Computed values

formula & case & theory & remark & result \\
\hline
aqueous [Ta(C9H6NO)(OH)4] & octahedral, singlet, ligand bound by 1 phenolic O and 1 ring N; ligand, in any protonation state: 8-hydroxyquinolinate & B3LYP-D4/C-PCM with 12 explicit outer waters & - & mean Ta–O bond length to the ligand's phenol group 2.054 Å; average distance from tantalum to the nitrogen donor in the ligand's ring 2.350 Å; average Ta–OH bond length 1.951 Å; total number of HBs donated to the outer solvating waters 4; number of hydrogen bonds accepted from outer-sphere water molecules 4 \\
a free-standing (010) film of 10 cation layers cut from θ (C2/m) Al2O3 & indexed on a 11.8 × 2.9 × 5.6 Å cell, with 3 H2O taken up on each face per 64 Å² cell & one-shot HSE06 on r2SCAN+rVV10 orbitals and geometries & not checked against measurements & energy relative to bulk corundum (α phase, R-3c) and isolated H$_2$O at 0 K 144.9 meV per cation; energy of the parent crystal relative to bulk α (corundum, R-3c) 45.1 meV per cation \\
Sb on the Si site of a Si dangling bond with back bonds to two C and one N, near the interface of nitrided SiO$_2$ on (11-20) 4H-SiC & 0.7 Å into the 4H-SiC from interface 2 & HSE06 & one site in one model & net magnetic moment (spin only) in charge state -2 0.00 Bohr magnetons; nearest-neighbour distance of the Sb atom (Sb–N), q = -2 2.150 Å; q$_{IAO}$(Sb), charge state -2 0.37 e \\
am-Ta$_2$O$_5$ with a surface OH concentration of 4.7 per nm² & Cl atom (no bond to the surface; accepting 3 H bonds from O) of reacted SiMe3Cl (split into C3H9Si (on O) and Cl (with no bond to the surface)), coverage 0.79 per nm² & r2SCAN ΔSCF on r2SCAN+rVV10 geometries & not checked against measurements; one small patch, and a learned potential made the glass; the surface is metastable, as it has a lower form; other products may be lower & Cl 2p3/2 binding energy shift relative to Cl bonded to Si in gas-phase trimethylchlorosilane -3.29 eV; initial-state part of the Cl 2p3/2 shift (relative to Cl bonded to Si in gaseous SiMe3Cl) -1.97 eV; final-state (screening) part of the Cl 2p3/2 shift (relative to Cl bonded to Si in gaseous SiMe3Cl) -1.32 eV \\